Simulation summary

PBEsol+D3(BJ) run on ordered Mg0.5Zn0.5O (Pm), Ga-on-Zn substitution (site 1 of 3), on 1 of 6 sublattice sites (remark: doubtful: it includes the strain energy of another functional's geometry) finished: ΔE_sub = 0.9 eV